DFT results

[transition-state theory on r²SCAN+rVV10] aminated monoclinic HfO2(001), with 3.8 bridging NH2 and 3.8 bridging OH per nm², reaction [C4H9S]* + HfCl4 → Cl* + [C4H9S]HfCl3 at a full inhibitor layer of butanethiol (bound by BuSH + NH2* → C4H9S* + NH3; 3.8 per nm²), 1.06 nm² cell, gas at 10 Pa (remark: not checked against measurements; from a constrained structure, not a true saddle; in the adsorbed product the ligand only bridges to the surface; the constraint may raise the top; the slab has a lower form; with estimated vibrations): common logarithm of the net per-site reaction rate in s⁻¹ at 150 °C, competition from other reactions ignored = -9.7, common logarithm of the net per-site reaction rate in s⁻¹ at 250 °C, competition from other reactions ignored = -8.0, common logarithm of the net per-site reaction rate in s⁻¹ at 350 °C, competition from other reactions ignored = -6.9
[rev-vdW-DF2//r²SCAN+rVV10] pristine (100) surface of TiN, reaction Co(CO)3(NO) → O* + C3CoNO3* at a full inhibitor layer of aniline (bound by aniline → C6H6N* + ½ H2; 4.5 per nm²), less one molecule per cell,, 1.78 nm² cell (remark: not checked against measurements): reaction energy from the separated reactants to the adsorbed products = -1.24 eV
[HSE06-D3(BJ)//r²SCAN+rVV10] amorphous SiO2 film surface with an areal OH density of 4.1/nm², reaction O-[C3H9Si]* + Cu(hfac)2 → O-Cu(hfac)* + [C3H9Si]hfac (Cu(hfac)2 = bis(hexafluoroacetylacetonato)copper) at a full inhibitor layer of (dimethylamino)trimethylsilane (bound by SiMe3(NMe2) + H* → SiC3H9* + C2H7N; 2.8 per nm²), 1.45 nm² cell (remark: not checked against measurements; crowded by its periodic images; one patch of a glass that a learned potential made; the slab has a lower form): activation barrier relative to the adsorbed state = 2.85 eV
[r²SCAN+rVV10] clean (110) facet of W, tetrakis(dimethylamido)hafnium adsorbed on a full inhibitor layer of aniline (bound by aniline → C6H6N* + ½ H2; 2.7 per nm²), 1.48 nm² cell (remark: not checked against measurements): adsorption energy for molecular (undissociated) adsorption, negative if favourable = -0.97 eV